We ran vdW-DF2 on wolframite-type NiWO4 and found that its net magnetization is 0.33 μB/atom.
When AuNiF6 in P-3, No. 147 is calculated with DFT-r2SCAN, the net magnetization is 0.12 μB/atom.
When SmAg2Zn in R-3m is calculated with DFT-HSE06, the net magnetization is 1.46 μB/atom.
We ran DFT-PBEsol on Co5Pd in P4/mmm, No. 123 and found that its net magnetization is 1.42 μB/atom.
We ran DFT-HSE06 on SrMnSO6 in P312, No. 149 and found that its net magnetization is 0.33 μB/atom.
When Cr5Al2C3 in R-3m, No. 166 is calculated with BEEF-vdW, the net magnetization is 0.39 μB/atom.
We ran HISS on Mn3FeCo2Ni6 in Pmm2, No. 25 and found that its net magnetization is 1.81 μB/atom.
When CeAu2Si2 in I4/mmm is calculated with DFT-r2SCAN, the net magnetization is 0.20 μB/atom.